| formula | space group | case | functional | remark | result |
|---|---|---|---|---|---|
| single Ta adatom on monolayer h-BN | - | no reaction with the surface | r2SCAN+rVV10 | this method missed its lab check | energy released on adsorbing a free atom from vacuum (positive if exothermic) 0.80 eV |
| InF3(01-12) | - | vacancy left by removing a top In atom (originally bonded to 6 F) and 3 F, 1.17 nm² cell | ωB97M-V//r2SCAN+rVV10 | not checked against measurements | change in energy once the other metal atoms can change sites -0.25 eV |
| unimolecular decomposition of SO2Br(g) to SO2(g) and Br(g) | - | - | CCSD(T)//ωB97X-D3(BJ) | not checked against measurements | BDE(0 K) -0.10 eV |
| AlN(10-10) fully covered with Al–NH2 and N–H groups (one adsorbate per top-layer Al or N) | - | band of the C-H stretch of CH2 bonded to C and N (the 2nd highest in wavenumber of 3 such; one mode per cell) at the reacting site after the step N-H* + Hf(NEtMe)4 → N-Hf(NEtMe)3* + HNEtMe, lateral cell size 0.9 nm² | r2SCAN+rVV10 | noisy force constants; the product may have lower forms | harm. freq. 2972 1/cm; anharmonic frequency (Morse estimate) 2839 1/cm; harmonic frequency with H replaced by D 2194 1/cm |
| amorphous InGaZnO4 of low density (5.24 g/cm³) | - | In atom (bonded to 5 O at 2.06 to 2.15 Å), defect-free, quenched sample 1 | LAK on r2SCAN geometries | such values missed their lab check, which had only other elements; a learned potential made the glass | ¹¹⁵In nuclear quadrupole coupling constant (C_Q) 216 MHz |
| (0001) face of ruthenium with 25% of its hcp hollows filled by oxygen in a 2×2 superstructure | - | C atom (bonded to 3 H and C; one of 3 alike) of intact adsorbed tBuCOOH, areal coverage of 0.99 per square nanometer | r2SCAN ΔSCF on r2SCAN+rVV10 geometries | its lab check passed, but had no case like this; the hole is probably overscreened in this small cell; a charge-transfer final state, so the main line may lie higher | binding energy E_b of the carbon 1s level with respect to the Fermi energy after calibration to one experimental line 285.49 eV |
| TiN(001)/amorphous HfO2/TiN(001) with an excess of 5.2 O atoms nm⁻² | - | Hf atom (bonded to 6 O at 2.03 to 2.38 Å and 1 Cl at 2.64 Å; bonded to the added Cl; 3.5 Å into the amorphous HfO2 from the electrode's outer plane) at interstitial Cl (2.3 Å into the amorphous HfO2 from the electrode's outer plane) in a stack | PBEsol ΔSCF on r2SCAN geometries | atoms' shifts narrowly missed their lab check; one small model of the interface; the stack has a lower, rebuilt form; includes a wider rearrangement of the stack; the shift's zero is unsure by a few tenths of an eV; the frozen core made Hf's shifts 21% too large in test molecules | Hf 4f core-level shift (CLS) referenced to the average binding energy 3 to 5.5 Å from the metal in amorphous HfO2 with the defect absent 0.20 eV; initial-state contribution to the Hf 4f core-level shift relative to the average line 3 to 5.5 Å from the metal in defect-free amorphous HfO2 0.34 eV; Hf 4f core-level shift due to final-state effects, taking as reference the mean line 3 to 5.5 Å from the metal in the defect-free amorphous HfO2 layer -0.14 eV |
| ligand-exchange pathway from WCl6 + Zn(C2H5)2 to W(C2H5)Cl5 + Zn(C2H5)Cl in the gas phase | - | - | transition-state theory with Eckart tunneling on ωB97M-V//ωB97X-D3(BJ) (ωB97X-V for some structures) | not checked against measurements | log10 of the per-collision reaction probability at 100 °C in the high-pressure limit -14.2; log10 of the per-collision reaction probability at 200 °C in the high-pressure limit -12.4; log10 of the per-collision reaction probability at 300 °C in the high-pressure limit -11.1; log10 of the per-collision reaction probability at 400 °C in the high-pressure limit -10.2 |
| amorphous SiO2 with 4.1 OH groups/nm² | - | N atom (in C8H26N4Zr; bonded to 2 C and Zr; one of 2 alike) of reacted Zr(NMe2)4 (turned into C8H26N4Zr (with H2 from the slab, on O)), areal coverage of 0.69 per square nanometer | PBEsol ΔSCF on r2SCAN+rVV10 geometries | its lab check passed, but had no case like this; one small patch, and a learned potential made the glass; the surface is metastable, as it has a lower form; other products may be lower | N 1s BE (vs. E_vac of the adsorbate-free surface, one-point calibration to experiment) 403.48 eV |
| zinc blende Si0.5Ge0.5 | F-43m | Si-site vacancy complexed with H at an interstitial site, ordered alloy, q = -1, C3v | HSE06 at r2SCAN's lattice | the ground state's spin is unsure; another spin is lower in r2SCAN | H–Ge bond length at the defect (64-site supercell, single k-point) 1.539 angstrom |
| gas-phase reaction MoCl5 + SiH4 → MoHCl4 + SiH3Cl | - | - | PBE0-D3(BJ) | - | magnitude of the imaginary frequency at the transition state 180 1/cm; breaking Si-H bond length in the transition state 1.669 angstrom; breaking Mo-Cl bond length in the transition state 2.480 angstrom; internuclear distance of the partially formed Mo-H bond in the activated complex 1.782 angstrom; internuclear distance of the partially formed Cl-Si bond in the activated complex 2.443 angstrom |
| gas-phase reaction Ru(tmm)(CO)2 + HOSiH2OSiH2OH → RuH(OSiH2OSiH2OH)(tmm)(CO)2 | - | second reactant: a molecular model of a pair of neighbouring silanols; surface modeled: silica; tmm: trimethylenemethane | ωB97X-D3(BJ) | the new group bends back onto the metal, which a surface may not allow; a species has a lower, rearranged form; a species is a high-lying triplet, not what would really form | Ru Hirshfeld charge (product) 0.37 e |
| gas-phase reaction SnMe4 + HF → SnMe3F + CH4 | - | - | transition-state theory on CCSD(T)//PBE0-D3(BJ) | not checked against measurements; the barrier from the reactants' complex may be much higher | log10 of the pseudo-first-order rate constant in s⁻¹ at 100 Pa of co-reactant and 200 °C -7.6; log10 of the pseudo-first-order rate constant in s⁻¹ at 100 Pa of co-reactant and 300 °C -5.6; log10 of the pseudo-first-order rate constant in s⁻¹ at 100 Pa of co-reactant and 400 °C -4.2 |
| dissociative attachment process e + CoH(CO) → H + Co(CO)⁻ in the gas phase | - | - | ωB97M-V//ωB97X-D3(BJ) | not checked against measurements; unsure, as CCSD(T) disagrees; spin-contaminated | thermochemical threshold at 0 K 2.45 eV |
| a shorted capacitor of polar (Pca21) Hf0.5Zr0.5O2 (111) between N-ended WN(0001) electrodes | - | 6 cation planes thick, ordered alloy, NiAs-type WN strained to fit the film, abrupt single-domain model, polarization counted from cubic fluorite, planes counted from the interface that the polarization points away from | r2SCAN+rVV10 | not checked against measurements; an electrode reconstructed | PDOS of cation plane 1 at the Fermi level 0.0064 per eV per cation; PDOS of cation plane 2 at the Fermi level 0.00037 per eV per cation; PDOS of cation plane 3 at the Fermi level 1.9e-05 per eV per cation; PDOS of cation plane 4 at the Fermi level 9.3e-06 per eV per cation; PDOS of cation plane 5 at the Fermi level 0.00016 per eV per cation; PDOS of cation plane 6 at the Fermi level 0.0037 per eV per cation |
| amorphous In-Ga-Zn-O (In:Ga:Zn = 1:3:2) | - | O atom (bonded to 1 In and 2 Ga; 2.93 Å from the defect) at an O vacancy holding one H (charge +1; as H on metal; the missing O was bonded to 1 In, 1 Ga and 1 Zn; nearest metals Zn at 1.8 Å, In at 2.2 Å, Ga at 2.7 Å, Zn at 3.3 Å and Zn at 3.7 Å) | r2SCAN | not checked against measurements; a learned potential made the glass; without the cell's charged background, about 0.2 eV higher per unit of positive charge; with the core hole its sign may differ | O 1s binding energy shift in the initial-state approximation, relative to the O mean in the pristine film 0.14 eV; ΔE_B(O 1s, initial state) with respect to the same site in the defect-free cell 0.14 eV |
| thermal ALD of RuAl on Al-terminated RuAl(100) from [RuCl2(CO)3]2, then Al(C2H5)3 | - | doses: 10 Pa for 2 s then 100 Pa for 10 s, with 5 s purges | a mean-field microkinetic model on rev-vdW-DF2 (worse than guessing on published processes) | this model missed its lab check; growth from the precursor alone may be false; the model has no sink for the precursor's carbon, so any that stays limits growth; no growth of RuAl, with solid Al2O3 favoured; that may be false, as this functional puts deposition too far uphill; the co-reactant alone keeps depositing its own metal | net growth per cycle of aluminum at a deposition temperature of 300 °C 0.00 atoms/nm²; net growth per cycle of ruthenium at a deposition temperature of 300 °C 0.00 atoms/nm² |
| Sc–Cs pair (neutral atoms, isolated) | - | ΔE = E_pair − ΣE_atom, lowest electronic state identified | scalar-relativistic MP2 | not checked against measurements | interaction potential at an internuclear distance of 2.6 Å 1.188 eV; interaction potential at an internuclear distance of 2.8 Å 0.863 eV; interaction potential at an internuclear distance of 3 Å 0.688 eV |
| I–W pair (neutral atoms, isolated) | - | lowest electronic state found, classical scattering, repulsive part of the potential, vs. center-of-mass energy | scalar-relativistic CCSD(T) | not checked against measurements | diffusion cross section at 100 eV 5.87 Å²; diffusion cross section at 300 eV 3.77 Å²; diffusion cross section at 1000 eV 2.14 Å² |
| ring-opening reaction of cyclo[C(O)CCHCHCHCCH2CH2]* to adsorbed CCHCHCHCCH2CH2CO over Rh(211) | - | - | RPBE//rev-vdW-DF2 | not checked against measurements | Δ_rE for separately adsorbed species -0.66 eV |
| isolated Mo_ad on Ir(111) with a 1/4 ML I adlayer | - | - | PBEsol | the same calculation in r2SCAN+rVV10 missed its lab check on metal adatoms; the adatom is metastable, as it's lower once it enters or rearranges the surface; the added element's arrangement is assumed | adatom adsorption energy E_ads (gas-phase atom as zero, negative if bound) -6.224 eV |
| the reaction SiH4* → SiH3* + H* on Mo(110) precovered with 10.7 O per nm² | - | 1.12 nm² cell | rev-vdW-DF2 | this method missed its lab check on clean surfaces' barriers; an adsorbed state may be short-lived; it may split as it lands; the layer has a lower arrangement that the search missed | forward activation barrier from the adsorbed reactant 0.47 eV |
| α-aluminium oxide | - | C at an interstitial site, total magnetic moment 0 μB for q = +2 and 1 μB for q = +1, metastable configuration at q = +2 | DD-r2SCAN + one-dimensional multiphonon theory with HSE06 coupling | the same atoms are lower as another defect; one charge is never the lowest (negative U); from an extrapolated curve; near or past the s-wave limit, so it only shows fast capture; such values missed their lab check badly, and real capture can be far faster | electron capture cross-section σ_n at room temperature via direct multiphonon emission, defect charge q = +2 before capture 4.4e-13 cm² |
| Sr–W pair (neutral atoms, isolated) | - | ΔE = E_pair − ΣE_atom, lowest electronic state identified | scalar-relativistic PBE0 | not checked against measurements; lacks spin-orbit coupling, which matters here | interaction potential at an internuclear distance of 1.8 Å 6.643 eV; interaction potential at an internuclear distance of 2 Å 2.995 eV; interaction potential at an internuclear distance of 2.2 Å 1.254 eV; interaction potential at an internuclear distance of 2.4 Å 0.469 eV; interaction potential at an internuclear distance of 2.6 Å -0.345 eV; interaction potential at an internuclear distance of 2.8 Å -0.783 eV |